PBEsol predicts that Cu2MnTeO6 in R3 has a lattice constant a of 5.186 angstrom, a c-axis lattice parameter of 13.44 angstrom, a density of 6.458 g/cm3, a nearest-neighbor distance averaged over all atoms of 1.935 angstrom and a maximum first-shell Mn–neighbour separation r_max of 1.961 angstrom.
PBE0-1/3 predicts that CdPb5S6 in P-3m1 (2 GPa) has a calculated lowest direct band-gap energy E_dir of 1.831 eV.
HSE06 gives Cu2La2S5 in P42/m an atomic volume of 22.2 A^3/atom.
SevenNet-0 (machine-learned potential) gives SiGe11 in C222 a Voigt–Reuss–Hill shear modulus of 15.60 GPa, a VRH-averaged elastic modulus E of 42.22 GPa, a Poisson's ratio (Voigt–Reuss–Hill average) of 0.354, a hardness (Vickers, empirical estimate) of 2.355 GPa, a longitudinal wave velocity of the polycrystalline aggregate of 3.749 km s⁻¹ and an isotropic aggregate VS of 1.784 km s⁻¹.